According to Stillinger-Weber (force field), Cd3ZnSeTe3 in R3m (-2.25% biaxial strain in the (10-10) plane) has a volume of 30.1 Å³ per atom. According to SevenNet-0 (machine-learned potential), Ta2CrMn3 in R-3m has a volume of 13.5 Å³ per atom.